Simulation summary

gaseous Nb(NMe2)5⁻, doublet, anion of: pentakis(dimethylamido)niobium by ωB97X-D3(BJ) => distance from the Nb centre to the nearest ligand N atom 2.046 Å, longest centre–ligand distance r$_{max}$(Nb–N) 2.123 Å, smallest ∠(N–Nb–N) 89 °, largest angle subtended at Nb by two N atoms 175 °